First-principles data

amorphous SiO2 with 4.1 OH per nm², reaction [C4H9O3P]H* + Mo(NtBu)2(NMe2)2 → [C4H9O3P]Mo(NtBu)2(NMe2)* + HNMe2 (Mo(NtBu)2(NMe2)2 = bis(tert-butylimido)bis(dimethylamido)molybdenum) at a full inhibitor layer of butylphosphonic acid (bound by BuPO3H2 + OH* → PC4H10O3* + H2O; 3.4 per nm²), 1.45 nm² cell, gas at 10 Pa by transition-state theory on rev-vdW-DF2//r2SCAN+rVV10 (remark: not checked against measurements; from a constrained structure, not a true saddle; one patch of a glass that a learned potential made; the slab has a lower form; with estimated vibrations) → log10 of the net rate per site in s⁻¹, ignoring competing reactions (150 °C) -0.7, log10 of the net rate per site in s⁻¹, ignoring competing reactions (250 °C) -2.0, log10 of the net rate per site in s⁻¹, ignoring competing reactions (350 °C) -2.9
OH-terminated amorphous HfO2 (6.7 OH nm⁻²), reaction O-H* + Hf(NMe2)4 → O-Hf(NMe2)3* + HNMe2 (Hf(NMe2)4 = tetrakis(dimethylamido)hafnium) at a full inhibitor layer of trimethoxy(propyl)silane (bound by Si(nPr)(OMe)3 + H* → SiC5H13O2* + CH4O; 2.5 per nm²), A = 1.19 nm², P = 10 Pa by transition-state theory on HSE06-D3(BJ)//r2SCAN+rVV10 (remark: not checked against measurements; an unconfirmed saddle; one patch of a glass that a learned potential made; with estimated vibrations) → log10 of the net rate per site in s⁻¹, ignoring competing reactions (150 °C) -30.5, log10 of the net rate per site in s⁻¹, ignoring competing reactions (250 °C) -25.7, log10 of the net rate per site in s⁻¹, ignoring competing reactions (350 °C) -22.4
clean Mo(110), reaction SiMe3(OMe) → SiMe3* + OMe* (SiMe3(OMe) = methoxytrimethylsilane), A = 1.12 nm², P = 10 Pa by transition-state theory on r2SCAN+rVV10 (remark: this method missed its lab check on sticking probabilities; the product can fall back, so it assumes a further step that takes 1 s) → log10 of the net rate per site in s⁻¹, ignoring competing reactions (150 °C) 4.3, log10 of the net rate per site in s⁻¹, ignoring competing reactions (250 °C) 3.3, log10 of the net rate per site in s⁻¹, ignoring competing reactions (350 °C) 2.2, log10 of the net rate per site in s⁻¹, ignoring competing reactions (450 °C) 0.3
β-Si3N4(0001) with mixed OH/NH termination (6.0 and 6.0 groups per nm², respectively), reaction O-H* + Hf(NMe2)4 → O-Hf(NMe2)3* + HNMe2 (Hf(NMe2)4 = tetrakis(dimethylamido)hafnium) at a full inhibitor layer of bis(dimethylamino)dimethylsilane (bound by SiMe2(NMe2)2 + H* → SiC4H12N* + C2H7N; 2.0 per nm²), less one molecule per cell,, A = 1.50 nm², P = 10 Pa by transition-state theory on ωB97M-V//r2SCAN+rVV10 (remark: not checked against measurements; an unconfirmed saddle; the separated products may be too high; the slab has a lower form; with estimated vibrations) → log10 of the net rate per site in s⁻¹, ignoring competing reactions (150 °C) 4.1, log10 of the net rate per site in s⁻¹, ignoring competing reactions (250 °C) 4.1, log10 of the net rate per site in s⁻¹, ignoring competing reactions (350 °C) 4.0